Computed values

crystal	case	method	remark	oxygen-17 quadrupolar coupling C_Q [MHz]
amorphous InGaZnO4 of low density (5.53 g/cm³)	O atom (bonded to 2 Ga and 1 Zn; 2.81 Å from the defect) at interstitial H (charge -1; as a hydroxyl; nearest metals Ga at 2.3 Å, Zn at 2.4 Å, Zn at 2.7 Å, Ga at 2.8 Å and In at 2.9 Å)	HSE06 on r2SCAN geometries	such values missed their lab check; a learned potential made the glass; metals trap two of the electrons, and in HSE06 such forms are almost never as stable as charge +1	5.45